First-principles data

## rearranged form of α-cristobalite SiO2(101) with NH2, after adsorbing 1.2 HF per nm², removal of one surface atom as H2O(g), 1.63 nm² cell
rev-vdW-DF2//r2SCAN+rVV10 results
remark: not checked against measurements; an upper bound; the surface is metastable, as it has a lower form
removal energy (at the easiest site found, with any ligands taken from the surface): 4.02 eV

## dimerized diamond(100)-(2×1) surface with a full monolayer of F, one per dimer atom, etch step H(g) → H (on its neighbour C), with the surface's C-C parted (the first reaction of H• near the C-C back bond of (*C)2(*CF)CF), surface area of 1.01 nm² per cell
HSE06-D3(BJ)//r2SCAN+rVV10 results
remark: this method missed its lab check on barriers; a higher saddle may lie on the way; another bond may react more easily; semilocal DFT tends to lower or remove radicals' barriers
activation barrier (from the adsorbed state): 1.65 eV
transition-state energy (relative to the separated reactants): 1.63 eV
reverse barrier: 0.88 eV

## TiN(001)/a-SiO2/TiN(001) (+1.7 O/nm²), O atom (bonded to 2 Si at 1.68 to 1.71 Å and 1 Ti at 2.54 Å; 2.3 Å from the defect's centre; 2.3 Å into the amorphous SiO2 from the electrode's outer plane) at an O vacancy (2.0 Å into the amorphous SiO2 from the electrode's outer plane) in a stack
LAK ΔSCF on r2SCAN geometries results
remark: atoms' shifts narrowly missed their lab check; one small model of the interface; the shift's zero is unsure by a few tenths of an eV
core-level O 1s binding-energy shift (relative to the mean line 3 to 5.5 Å from the metal in the amorphous SiO2 without the defect): -0.20 eV

## restructured bare (001) surface of monoclinic ZrO2 following uptake of 11.2 HBr per nm², surface area of 1.07 nm² per cell
r2SCAN+rVV10 results
remark: a rebuilt layer, which a real surface needn't reach; from a provisional projection
mean ICOHP of the intact back bonds to O before the modification (surface Zr bonded to 1 Br of the added atoms): -4.84 eV
mean ICOHP of the intact back bonds to O after the modification (surface Zr bonded to 1 Br of the added atoms): -4.29 eV

## hydroxylated α-Al2O3(0001) with a bridging OH density of 15.3 nm⁻², band of the O-H stretch of weakly hydrogen-bonded OH bonded to two Al (2 modes per cell) at the reacting site after the step O-H* + HfCl4 → O-HfCl3* + HCl, in-plane cell area of 1.4 nm²
rev-vdW-DF2 results
remark: the product may have lower forms
mean length of the stretching bonds: 0.976 Å

## Mo vacancy near the amorphous SiO2/monolayer MoS2 interface, 3.1 Å into monolayer MoS2 from interface 2, site bonded to 6 S
HSE06+D3(BJ) results
remark: one site in one model; the carrier is trapped on other atoms nearby; this method missed its lab check
transition level above valence band of monolayer MoS2 (-1/-2): 1.52 eV
transition level below conduction band of monolayer MoS2 (-1/-2): 0.60 eV
transition level above valence band of amorphous SiO2 (-1/-2): 4.30 eV
transition level below conduction band of amorphous SiO2 (-1/-2): 3.17 eV

## zinc-blende ZnS, Si atom occupying a Zn lattice site
DD-RSH-CAM results
transition level above valence band (+2/0): 2.87 eV
transition level below conduction band (+2/0): 1.22 eV

## Sr-doped polar orthorhombic Hf0.75Zr0.25O2 (Pca2₁) with Sr on 3.12% of cation sites and charge-compensating vacancies on 1.56% of O sites, fully relaxed at zero stress, one Hf23Zr8SrO63 special quasirandom structure, uniform switching path that exchanges the polar and spacer layers
r2SCAN+rVV10 results
remark: this method missed its lab check; another path to the same state is lower; real films switch at far lower fields
intrinsic coercive field from the path's steepest slope (forward): 16.7 MV/cm
intrinsic coercive field from the path's steepest slope (backward): 15.0 MV/cm